Computed values

r2SCAN meta-GGA gives NbIr on β-Ga2O3(010) a γ_int of 0.37 J/m2.
r²SCAN+rVV10 gives the hexagonal Cr2AlC (0001)/orthorhombic SrV2O6 (100) interface a shortest nearest-neighbour distance across the interface of 1.89 Å and an interface dipole of -1.87 eV.
HSE06 hybrid DFT gives F as an interstitial at the interface of TiN(001) on Si(001) (1.35×10¹⁴ per cm²) (remark: an idealized interface; the same calculation in r2SCAN failed its lab check) an electron Schottky barrier height of 0.72 eV and a Schottky barrier height for holes of 0.43 eV.
r2SCAN meta-GGA predicts that the ScIr2/ZnO (000-1) metal-semiconductor junction has a γ_int of -2.35 J/m2.
r²SCAN with HSE06 band edges predicts that the TiSi2/Si (111) metal-semiconductor junction, with In segregated at the interface (remark: this method failed its lab check) has an n-type barrier height of 0.50 eV and a p-type barrier height of 0.62 eV.
r2SCAN meta-GGA gives the interface between largely disordered Pb3Al and a-Al2O3, with 4.5 interfacial O atoms per nm² (remark: a learned potential made the glass; this method failed its lab check) an effective gate work function φ_m,eff of 4.746 eV.
r2SCAN meta-GGA predicts that substitutional Al on the Si site at the C54-TiSi2(010)/Si(001) interface (0.67×10¹⁴ cm⁻²) (remark: an idealized interface; this method failed its lab check) has a Δφ_Bn, doped minus clean interface of 0.03 eV.
r²SCAN+rVV10 gives the D03 Fe3Si (110)/tetragonal ZnSnAs2 (110) interface a shortest nearest-neighbour distance across the interface of 2.37 Å and an interface dipole of 0.36 eV.
r²SCAN+rVV10 with dielectric-dependent hybrid r²SCAN band edges predicts that P-4m2 AlGaAs2(100) [zincblende (110)] on I-42d AgInS2(110) (remark: not checked against measurements) has an E_v(AlGaAs2) - E_v(AgInS2) of 0.86 eV and an E_c(AlGaAs2) - E_c(AgInS2) of 0.96 eV.
r²SCAN+rVV10 with HSE06 band edges gives a cubic BP (110)/rhombohedral AgInO2 (01-12) junction an E_v(BP) - E_v(AgInO2) of 1.09 eV and an E_c(BP) - E_c(AgInO2) of 1.42 eV.
r²SCAN with HSE06 band edges predicts that the ReB2/Si (111) metal-semiconductor junction (remark: this method failed its lab check) has an n-type barrier height of 0.86 eV and a p-type barrier height of 0.26 eV.
r²SCAN+rVV10 predicts that the α-Ti3AlC2 (0001)/zircon-type HfSiO4 (101) interface (remark: this method failed a lab check: work of separation) has an ideal work of separation of 1.78 J/m2.
a dielectric-dependent hybrid with spin–orbit coupling predicts that LaGaO3/SrGeO3 on SrGeO3(001) has an E_v(LaGaO3) - E_v(SrGeO3) of 0.157 eV, a calculated band gap of LaGaO3 of 5.434 eV and a calculated band gap of SrGeO3 of 2.571 eV.
r²SCAN+rVV10 with HSE06 band edges gives P63/mcm Sc5Si3(10-10) on P4/nmm NdSF(001) (remark: this method failed a lab check: a barrier's change between two metals on one substrate; 4f levels left out) an n-type barrier height of -0.37 eV and a p-type barrier height of 2.43 eV.
r²SCAN+rVV10 gives the WC-type MoP (10-11)/rhombohedral InF3 (0001) interface a shortest nearest-neighbour distance across the interface of 2.19 Å and an interface dipole of -0.99 eV.
r²SCAN+rVV10 gives C2/c BiVO4(11-1) on Pnma YCuS2(100) an ideal work of separation of 0.72 J/m2, a shortest nearest-neighbour distance across the interface of 2.26 Å and an interface dipole of -2.20 eV.